Computed values

When InAl6Sb7 (R3m) is calculated with PBE, the volume per atom is 31 Å3/atom.
We ran rVV10 on SbBN2 (Amm2) and found that its ρ_calc is 4.787 g/cm³, its average nearest-neighbor distance ⟨d_NN⟩ is 1.671 Å, its lattice parameter along the a axis is 6.223 Å, its cell parameter along the b axis is 2.820 Å, its unit-cell parameter c is 19.04 Å and its average distance from the Sb site to its 3 nearest neighbors is 2.184 Å.
We ran PBEsol on MnS (Cmc2₁) (remark: doubtful) and found that its hole effective mass m_h* harmonically averaged over directions is 1.224 m_0.
When MnFePd3Ni3 (P-4m2) is calculated with PET-OMat-S (machine-learned potential), the lowest Γ-point phonon frequency excluding acoustic modes (imaginary reported as negative) is 108.0 1/cm.
When CoNiRh4S8 (F-43m) is calculated with MACE-MPA-0 (machine-learned potential), the polycrystalline shear modulus in the Voigt-Reuss-Hill approximation is 40.54 GPa, the aggregate Young's modulus Y (VRH) is 107.5 GPa, the single-crystal elastic constant C11 is 161.5 GPa, the single-crystal elastic constant C12 is 73.47 GPa and the single-crystal elastic constant C44 is 38.38 GPa.
When TiSi (Cmmm) (-1.2% isotropic strain within the (100) plane) is calculated with PBEsol, the volume per atom is 14 Å3/atom.
When TiCuKN₂ (P-4m2) (+0.5% isotropic strain within the (001) plane) is calculated with PET-OMAD-S (machine-learned potential), the volume per atom is 16 Å3/atom.
When MgFeO₂ (C2/m) is calculated with PBEsol (remark: not the ground state), the magnetization M is 0.0 μB per atom.
When ZrN (Fm-3m) is measured, the formation enthalpy is -87 kcal/mol (298 K). We ran PBEsol on ZrN (P63/mmc) (remark: doubtful: it includes the strain energy of another functional's geometry) and found that its formation energy per atom is -2.2 eV atom⁻¹.
When SiC (P3m1) is calculated with PBEsol, the DOS within ~0.4 eV of E_F is 0.118 states/eV per atom.
We ran EAM (force field) on α-Ti (P6₃/mmc) (remark: without LO-TO splitting) and found that its maximum zone-center phonon frequency (no LO-TO splitting) is 288 1/cm.
When Ga₃AlP₄ (P-43m) (+3% isotropic strain within the (001) plane) is calculated with PBEsol, the volume per atom is 21 Å3/atom.